Simulation summary

formula, space group, system, method, remark, result
AlIn2N3, No. 8, -, GGA-PBEsol, -, V/N 13.7 A^3/atom
Bi2Zn2Ca, No. 164, -, BEEF-vdW, -, lowest optical phonon frequency at Γ (imaginary shown as negative) 31.17 cm^-1
SnGe11, No. 21, -1.5% biaxial strain in the (010) plane, rVV10, -, calculated band gap Eg 0.00 eV
BiSbSe4, No. 2, -, r²SCAN+D3(BJ), -, harmonic average of the effective mass of holes over crystal directions 0.812 m_e
CoIr4Hf5, No. 123, -, r²SCAN, not the ground state, V/N 17.1 A^3/atom
AlCr3N2, No. 194, on the lattice of Ti3AlN2, r²SCAN, -, incompressibility 82 GPa
SnAl5Ru6, No. 65, -, GGA-PBEsol, -, density of states within about 0.4 eV of the Fermi energy 0.708 states/eV per atom
Ga4Mn2Sc, No. 139, -, GGA-PBEsol, -, elastic stiffness constant C13 44.45 GPa; elastic stiffness constant C33 267.1 GPa; elastic stiffness constant C44 46.83 GPa; largest atomic spin magnetic moment 2.108 μB; νH 0.261; vL (polycrystal) 5.395 km/s
TlU2Se6, No. 71, "+3.6% biaxial strain in the (001) plane, other dimensions held", HSE, -, calculated band gap Eg 0.00 eV
MgCa3C4N8, No. 166, -, GGA-PBEsol, -, calculated min. direct gap 3.742 eV
Al3Pu, No. 221, -, DFT-LDA, not the ground state, V/N 18.3 A^3/atom
In2CaI4, No. 12, -, PET-MAD-S 1.6 (machine-learned potential), -, G_VRH 4.57 GPa; polycrystalline Young's modulus (Hill) 11.51 GPa; νH 0.260; vL (polycrystal) 1.787 km/s; aggregate shear-wave velocity VS 1.018 km/s; θD from the mean sound velocity 97.04 K